{"formula": "hexagonal Pt2Al3", "sg": "P63/mmc", "case": "at 6 gigapascals", "xc": "DFT (r2SCAN)", "cell volume per atom [Å³/atom]": 16.3}
{"formula": "cubic ordered Ta0.625Nb0.375", "sg": "Im-3m", "xc": "DFT (r2SCAN)", "remark": "without LO-TO splitting", "highest optical phonon frequency at Γ [cm^-1]": 196}
{"formula": "monoclinic Cs2NiTe2", "sg": "C2/m", "xc": "DFT (PBEsol)", "electron effective mass m* [m0]": 0.75}
{"formula": "monoclinic TiSn3S4Te4", "sg": "C2", "case": "under biaxial strain of +1.5% in the (100) plane, other dimensions fixed", "xc": "PET-MAD-S 1.6 (machine-learned potential)", "strain energy [meV atom⁻¹]": 3.050, "mean biaxial stress (tension positive) [GPa]": 1.099}
{"formula": "monoclinic InGaAlSb3", "sg": "Cm", "xc": "DFT (r2SCAN)", "electron effective mass m* [m0]": 0.05}
{"formula": "trigonal CdSb2", "sg": "P-3m1", "xc": "HSEsol", "calculated bandgap [eV]": 0.00}
{"formula": "trigonal ordered In0.25Al0.75As0.5P0.5", "sg": "P3m1", "case": "-1% [11-20] uniaxial strain", "xc": "hybrid DFT (HSE06)", "calculated bandgap [eV]": 2.16}
{"formula": "tetragonal Pt5Pd", "sg": "P4/mmm", "xc": "PET-OMat-S (machine-learned potential)", "elastic tensor component C44 [GPa]": 69.47, "Poisson's ratio (Voigt–Reuss–Hill average)": 0.411, "vL (polycrystal) [km/s]": 3.877, "speed of sound (shear waves, polycrystal) [km/s]": 1.505, "θD from elastic constants [K]": 203.5}
{"formula": "Pb5Sn2Se7", "sg": "Immm", "case": "Immm order with 48% unlike pairs", "xc": "PET-OMAD-S (machine-learned potential)", "cell volume per atom [Å³/atom]": 27.8}
{"formula": "rhombohedral PbCd3S3Se", "sg": "R3m", "case": "at 6 gigapascals", "xc": "DFT (r2SCAN)", "cell volume per atom [Å³/atom]": 25.9}
{"formula": "tetragonal UNiSb2", "sg": "P4/nmm", "xc": "DFT (PBEsol)", "remark": "not the ground state", "lowest optical phonon frequency at Γ (imaginary shown as negative) [cm^-1]": -32.69}
{"formula": "monoclinic benzene (C6H6)", "case": "biaxially strained by -3% in the (001) plane", "xc": "HSE06+D3", "unit-cell edge length a [Å]": 5.464, "lattice parameter b [Å]": 5.396, "c [Å]": 8.077, "theoretical density [g/cm³]": 1.162, "mean nearest-neighbour distance [Å]": 1.083, "shortest C–neighbor distance in the first coordination shell [Å]": 1.083}
{"formula": "orthorhombic Cu2HgSiS2Se2", "sg": "Fmm2", "xc": "PET-OMat-S+D3(BJ) (machine-learned potential)", "remark": "without LO-TO splitting", "highest optical phonon frequency at Γ [cm^-1]": 467}
{"formula": "orthorhombic FeMoB2", "sg": "Amm2", "xc": "SevenNet-0 (machine-learned potential)", "enthalpy of formation [eV/atom]": -0.48}
{"formula": "rhombohedral InGa2B2P5", "sg": "R3m", "xc": "MACE-MPA-0 (machine-learned potential)", "bulk elastic modulus [GPa]": 84}
{"formula": "trigonal ordered W0.25Mo0.75S0.5Se1.5", "sg": "P3m1", "xc": "PBEsol+DMFT", "calculated bandgap [eV]": 0.70}